Simulation summary

RPBE on rescaled PBEsol geometries predicts that the ledge along [010] on the (100)-oriented surface of cubic Pt (Fm3̄m) (vicinal model: unreconstructed (401), single-height steps, terrace width = 7.8 Å) (remark: the same calculation in r2SCAN+rVV10 missed its lab check) has a step energy per repeat unit along the edge of 142 meV and a formation energy per unit length of step edge of 35.6 meV/Å.